Calculated properties

When C₂₈H₂₀N₂O₂S₂ (P2₁/c) (under 0.5 GPa) is calculated with rVV10 (remark: without LO-TO splitting), the top optical phonon is 3157 cm-1.